According to mBEEF, ScNi4Cu (F-43m) (at 6 GPa) has a cell volume per atom of 11.8 Å^3/atom.
At the DFT (LDA) level, InLaTe2 (R3m, no. 160) (-2% [11-20] uniaxial strain) shows an E_strain of 1.286 meV/atom and a uniaxial stress (tension positive) of -0.587 GPa.
At the DFT-r2SCAN level, ordered Zr0.2Ti0.8C (I4/m, no. 87) shows a cell volume per atom of 10.8 Å^3/atom.
At the DFT-PBEsol level, K2MgI4 (I4/mmm) shows an effective mass of electrons of 0.66 mₑ.
According to r²SCAN+D3(BJ), GeP (germanium phosphide) (R-3m, no. 166) (at the lattice parameters of SiP) has a D(E) averaged from about 0.2 eV below to about 0.2 eV above E_F of 0.037 states/eV per atom.
At the PBEsol+D3(BJ) level, Mg4STe3 (Cm) (-1% biaxial strain in the (001) plane) shows a calculated direct band gap of 1.926 eV.
According to DFT-r2SCAN, Cs3F2Br (P-3m1, no. 164) (biaxial ε_∥ = -4.5%, (10-10) plane) has a c lattice constant of 10.80 Å, a D_calc of 4.520 g/cm^3, a nearest-neighbor distance averaged over all atoms of 3.058 Å, a min. Cs–1NN distance of 2.971 Å, a longest Cs bond length in the first coordination shell of 3.130 Å and a strain along the (10-10) plane normal of 5.403 %.
At the DFT-r2SCAN level, Hg4Pb2Se3S3 (P1, no. 1) (biaxial ε_∥ = +3%, (001) plane) shows a lowest optical-branch frequency at the BZ center (negative for an imaginary mode) of 15.08 cm⁻¹, an average ε_∞ of 8.163 and a static refractive index n(0) averaged over directions of 2.857.
At the WC level, HfAlC2 (P4/mmm) (+2.4% uniaxial strain along [001]) shows a D(E) averaged from about 0.2 eV below to about 0.2 eV above E_F of 0.594 states/eV per atom, a mean magnitude of the group velocity on the Fermi surface of 4.397 10⁵ m/s, an E_strain of 5.721 meV/atom and a uniaxial stress (tension positive) of 7.098 GPa.
At the r²SCAN+D3(BJ) level, NaHSe (P21/m) shows a lowest optical-branch frequency at the BZ center (negative for an imaginary mode) of 55.45 cm⁻¹, an average ε_∞ of 3.595 and a static refractive index n(0) averaged over directions of 1.896.
According to DFT-PBEsol, NiCoZn2 (C2/m, no. 12) (remark: without LO-TO splitting) has a highest-frequency Γ mode without LO–TO splitting of 285 cm⁻¹.
At the DFT-r2SCAN level, AgF3 (silver trifluoride) (P6322, no. 182) (at the lattice parameters of CuF3) (remark: without LO-TO splitting) shows a highest-frequency Γ mode without LO–TO splitting of 638 cm⁻¹.
At the DFT (LDA) level, PdCo5 (P-3m1, no. 164) shows a D(E) averaged from about 0.2 eV below to about 0.2 eV above E_F of 1.160 states/eV per atom, a spin polarization near E_F of -70.63 % and a largest single-site spin moment (m_max) of 1.698 μB.
At the DFT-HSE06 level, Ba2CuSi (R3m) shows a compression modulus of 16 GPa.
At the DFT-r2SCAN level, CdAg2SnTe4 (I-42m) shows a calculated direct band gap of 0.149 eV.
At the DFT-r2SCAN level, Hf3Si2 (P4/mbm, no. 127) (biaxial ε_∥ = -3%, (110) plane) shows a D(E) averaged from about 0.2 eV below to about 0.2 eV above E_F of 0.622 states/eV per atom, an E_strain of 30.26 meV/atom and a ⟨σ_∥⟩ (tension positive) of -9.327 GPa.